{"compound": "hexagonal In3AgAu2Ca3", "space_group": "No. 189", "system": "(10-10) surface, 20.5 Å thick layer", "method": "HSE06", "work function [eV]": 3.20}
{"compound": "SrCo2PAs", "space_group": "I4mm", "method": "rMS-RPBEl", "remark": "doubtful: it includes the strain energy of another functional's geometry", "formation energy [eV/atom]": -0.66}
{"compound": "tetragonal PdPt14W", "space_group": "No. 123", "system": "neutral Pt vacancy (V_Pt) (site 4 of 5), 32-atom cell, chemical potentials of the pure elements", "method": "optB86b-vdW", "remark": "doubtful: it includes the strain energy of another functional's geometry", "formation energy [eV]": 1.17}
{"compound": "trigonal HfSc3C2S2", "space_group": "No. 156", "system": "(11-20) surface, 5.1 Å thick layer", "method": "HSE06", "remark": "doubtful: it includes the strain energy of another functional's geometry", "surface energy [J/m2]": 2.11}
{"compound": "trigonal Pd2IrMg6", "space_group": "No. 164", "system": "(10-10) surface, 7.9 Å thick layer", "method": "HSE06", "remark": "doubtful: it includes the strain energy of another functional's geometry", "surface energy [J/m2]": 1.11}
{"compound": "orthorhombic Ga3CuBa2Ge4", "space_group": "No. 21", "method": "r²SCAN", "lattice constant c [Å]": 10.18}
{"compound": "cubic Co3Rh", "space_group": "No. 221", "system": "(311) surface, 4.3 Å thick layer", "method": "r²SCAN", "net magnetic moment [μB/atom]": 1.78}
{"compound": "orthorhombic Ga2AlCo3Mn3Ta3", "space_group": "No. 44", "method": "r2SCAN+rVV10", "remark": "doubtful: the gap is so narrow that the bands may be inverted", "hole mass (harmonic mean over directions) [m_e]": 0.486}
{"compound": "tetragonal RhTa", "space_group": "No. 129", "system": "neutral Rh vacancy (V_Rh), 32-atom simulation cell", "method": "PBEsol", "density of states within about 0.4 eV of the Fermi level [states/eV per atom]": 0.831}
{"compound": "tetragonal Zn3Zr2Sc", "space_group": "No. 123", "method": "PBEsol", "lowest optical phonon at the zone centre (negative if imaginary) [cm⁻¹]": 93.04}
{"compound": "tetragonal Sn2Co", "space_group": "No. 140", "system": "(100) surface, 9.4 Å thick layer", "method": "PBEsol", "surface energy [J/m2]": 1.02}
{"compound": "YRuSi", "space_group": "P4/nmm", "method": "HSE06", "density of states within about 0.4 eV of the Fermi level [states/eV per atom]": 0.472}